Compound, Space group, Theory, Remark, Enthalpy of formation [eV per atom]
ZrAgCu, I4mm, HSE06 hybrid DFT, -, -0.04
SrAg2P4, I4/mmm, DFT-LDA, doubtful: it includes the strain energy of another functional's geometry, -0.23
PbHg5S2Te4, P3m1, MACE-MPA-0 (machine-learned potential), -, -0.14
Ti3In, Pm-3n, r2SCAN meta-GGA, -, -0.18